With anisotropic Eliashberg theory in r2SCAN, we obtain for Zr₅In₂C₃ (#166) a superconducting temperature by anisotropic Eliashberg theory in r2SCAN of 0.0 K.
With an optimally tuned hybrid (PBE-based, with a spin-orbit correction), we obtain for Tl2PbZrS4 (C2/c) a calculated excess of the least direct gap over the band gap, by the optimally tuned hybrid of 0.95 eV.
With r2SCAN+U, we obtain for MnSn(BO3)2 (R-3) a density of 4.77 g/cm³ and an energy above competing phases of -22 meV/atom. As measured, it has a density of 4.78 g/cm³ (tusionite, dolomite type, calculated from cell, X-ray).
With r2SCAN+rVV10, we obtain for Li₂SiO₃ (lithium metasilicate) (#36) a formation energy of -2.77 eV/atom. Experiment gives Li2SiO3 (Cmc21) a formation enthalpy of -2.8187 eV/atom (298 K).
Calculations on CsRbSnS₃ (#12) with r2SCAN+rVV10 yield a shear modulus of 7 GPa and a Young's modulus of 19 GPa.
Calculations on BaBi₂Ta₂O₉ (barium bismuth tantalate) (#139) with r2SCAN+rVV10 yield a density of 9.31 g/cm³, an energy above competing phases of 11 meV/atom and a cohesive energy of 6.17 eV/atom.
With HSE06+D3, we obtain for CdGa4P4S (R3m) a calculated least direct gap of 2.47 eV, a density of 4.43 g/cm³ and an energy above competing phases of 20 meV/atom.
With HSE06+D3, we obtain for Ba₃Sc(CO₃)F₇ (#62) (spin polarization neglected) a calculated band gap of 7.21 eV.
With HSE06+D3, we obtain for Ag2MgSnTe4 (I-4) a calculated band gap of 1.24 eV.
With HSE06, we obtain for double perovskite LiLa₂NbO₆ an electronic permittivity of 4.27, a lowest optical vibration at Γ of 66 cm⁻¹ and a highest vibration at Γ, with the longitudinal shift of 732 cm⁻¹.
Calculations on La₄Ni₃O₁₀ (La4310) (#139) with r²SCAN yield a formation energy of -2.68 eV/atom.
With r2SCAN+U, we obtain for the (010) surface of CuNbO₃ (#12) a surface energy of 0.82 J/m2.
Calculations on WO₃ (tungsten trioxide) (#14) with r²SCAN yield a formation energy of -2.31 eV/atom. As measured, WO3 (α) has a formation enthalpy of -842.9 kJ/mol (298 K).
With r²SCAN, we obtain for Ca₃Pt₄Al₇ (#12) a mean ε2 of the transitions between bands from 800 to 2500 nm of 47.1, a mean absorption of a small sphere in water from 700 to 1350 nm of 4.0 μm² per μm³ and a mean absorption of a small sphere in water from 400 to 700 nm of 20.9 μm² per μm³.
With r²SCAN, we obtain for TaCoSi (#62) a formation energy of -0.68 eV/atom.
Calculations on CaThNb2O8 (C2) with HSE06 yield an electronic permittivity of 4.18, a lowest optical vibration at Γ of 114 cm⁻¹ and a highest vibration at Γ, with the longitudinal shift of 854 cm⁻¹.